Ti5Si4(001)/Cu2MgSiSe4(110) junction; r²SCAN+rVV10; shortest interfacial contact distance: 2.28 Å; interface dipole Δ: -0.88 eV